{"formula": "clean (111) surface of copper", "case": "surface Cu atom (bonded to 9 Cu, and to O of the adsorbate; 0.1 Å above the adsorbate-free surface's top heavy atom) beside intact adsorbed H2O2, 1.14 nm⁻² coverage", "xc": "RPBE ΔSCF on r2SCAN+rVV10 geometries", "remark": "at best metastable, as a reacted form is lower", "Cu 2p3/2 core-level binding energy relative to E_F (calibrated against one experimental peak) [eV]": 932.46, "E_B(Cu 2p3/2) − E_B(substrate Cu 2p3/2) [eV]": -0.35}